Calculated properties

compound; space group; theory; twist of the spin spiral [° per nm]; period of the spin spiral [Å]; angle from collinear of the spiral's nearest spins that turn [°]
MnFeB3; Cmcm; r2SCAN; 518; 7; 76